{"formula": "a-InGaZnO (In:Ga:Zn = 3:1:2)", "case": "In atom (with a share of the trapped electrons; neighbours O at 2.15, 2.27, 2.36 and 2.39 Å; nearest metal Zn at 2.91 Å; 2.65 Å from the defect) at interstitial H (charge -1; as a hydroxyl; nearest metals Zn at 2.3 Å, Zn at 2.5 Å, In at 2.6 Å, In at 2.6 Å and In at 2.9 Å)", "xc": "r²SCAN", "remark": "not checked against measurements; a learned potential made the glass; it may ionize in a larger cell; metals trap two of the electrons, and in HSE06 such forms are almost never as stable as charge +1; without the cell's charged background, about 0.2 eV higher per unit of positive charge; with the core hole its sign may differ", "initial-state contribution to the In 1s binding energy shift from the average over In atoms in the defect-free film [eV]": 0.45, "initial-state contribution to the In 1s binding energy shift, referenced to the same atom with no defect present [eV]": 0.54}
{"formula": "amorphous In-Ga-O with In:Ga = 3:1", "case": "mean spectrum of 32 random O atoms, pristine, broadened by 1 eV, energies aligned to the experimental peak of ZnO", "xc": "r²SCAN with a full core hole", "remark": "such values missed their lab check; a learned potential made the glass", "photon energy at which the O K-edge absorption cross section first reaches 0.25 Mb [eV]": 531.78, "O K-edge XAS centroid (528–548 eV) [eV]": 538.34, "O K-edge XANES peak energy (peak 1 of 2) [eV]": 533.7, "E_peak (O K-edge XAS, 2nd of 2 peaks) [eV]": 537.9}
{"formula": "silicon (Si)", "case": "C at an interstitial site, charge 0, atom: C with 3 Si at 1.73 to 1.81 Å, part of the defect", "xc": "r²SCAN ΔSCF", "remark": "such values missed their lab check; one k-point can split like atoms by about 0.3 eV; r2SCAN's shift here is over 100% off that measured for like bonds", "C 1s XPS chemical shift vs. C on the Si site (q = 0) [eV]": -2.44, "C 1s BE shift due to initial-state effects, relative to the C-on-Si defect at q = 0 [eV]": -2.44, "final-state screening term in ΔEB(C 1s) relative to C_Si(q = 0) [eV]": 0.00}
{"formula": "gas-phase dissociative ionization e⁻ + SiEt2Cl → SiEt2 + Cl⁺ + 2 e⁻", "xc": "ωB97M-V//ωB97X-D3(BJ)", "remark": "not checked against measurements", "thermodynamic threshold energy at 0 K [eV]": 16.70}